First-principles data

transition-state theory on ωB97M-V//r2SCAN+rVV10 gives the reaction O-H* + GeCl4 → O-GeCl3* + HCl on amorphous Al2O3 with 7.2 OH per nm² (1.11 nm² cell, gas at 10 Pa) (remark: r2SCAN+rVV10 missed its lab check on sticking probabilities; one patch of a glass that a learned potential made; the slab has a lower form) a log10 of the rate constant of the reverse reaction in s⁻¹ at 250 °C of 8.8 and a log10 γ (γ = reaction probability per collision) at 250 °C of -0.1. r2SCAN+rVV10 gives adsorption of PH3 on bare hexagonal La2O3(0001) (not dissociated, surface concentration 0.83E14 cm-2) a shortest interfacial P-La bond, adsorbate P to substrate La of 3.25 Å and a largest change in phosphorus-hydrogen bond length on adsorption of -0.005 Å.